DFT results

[r²SCAN] TaW3 (Cmcm) (remark: without LO-TO splitting): top zone-centre optical mode = 216 1/cm
[r²SCAN] BaNiC2 (Amm2) (remark: without LO-TO splitting): top zone-centre optical mode = 1526 1/cm
[r²SCAN] Co2FeAl (P4/mmm) (remark: without LO-TO splitting): top zone-centre optical mode = 362 1/cm
[r²SCAN] CoGaGe (P4/nmm) (remark: without LO-TO splitting): top zone-centre optical mode = 282 1/cm
[r2SCAN+U] AgZnNi2F8 (C2/m) (remark: without LO-TO splitting): top zone-centre optical mode = 515 1/cm
[r2SCAN+U] MnSeO3 (manganese selenite) (P21/c) (remark: without LO-TO splitting): top zone-centre optical mode = 846 1/cm
[r2SCAN+U] BaSrFeO4 (Cmcm) (remark: has imaginary modes; without LO-TO splitting): top zone-centre optical mode = 502 1/cm
[r²SCAN] SrPdIn2 (Cmcm) (remark: without LO-TO splitting): top zone-centre optical mode = 153 1/cm